DFT results

aqueous-phase [Hg(C$_2$H$_3$O$_2$)(OH)(H$_2$O)$_2$] (distorted seesaw, singlet, ligand bound by 1 carboxyl O; ligand, in any protonation state: acetate) was studied in B3LYP-D4/C-PCM with no outer waters, where its r(Hg–O_carboxyl) equals 2.073 Å, its Hg–O distance to the hydroxido ligand equals 2.020 Å, its shortest mercury–water bond length equals 2.729 Å and its longest Hg–O(H2O) bond equals 2.776 Å.